Calculations on Ba₂CeReO₆ (C2/m) with r2SCAN+U yield a max. atomic moment of 1.24 μ_B, a magnetisation μ0M of 0.00 T and a min(E_non-FM) − EFM of -50 meV per magnetic atom.
Calculations on UReB₃ (P6₃/mmc) with DFT (r2SCAN) yield a bulk elastic modulus of 253 GPa.
Calculations on La3Pt2 (P4/mbm) with DFT (PBE) yield a computed bandgap energy of 0.00 eV.
With r2SCAN+U, we obtain for KFe₂F₅ (I4/mmm) a D_calc of 2.70 g cm⁻³.
Calculations on MgTiSiO5 (C2/c) with r2SCAN+U yield a computed direct band gap of 3.41 eV.
Calculations on La2MgSb4 (P-4m2) with DFT (r2SCAN) yield a D_calc of 6.04 g cm⁻³, a ΔE vs. competing phases of 27 meV/atom, a cohesive energy per atom of 3.81 eV per atom and a density of states at the Fermi energy of 0.21 per eV per atom.
With r2SCAN+rVV10, we obtain for Na2ZnIn2S5 (C2/m) a volume of 19.6 Å³/atom.
With r2SCAN0, we obtain for LiCaF3 (C2221) a net spin moment of 0.00 Bohr magnetons per atom.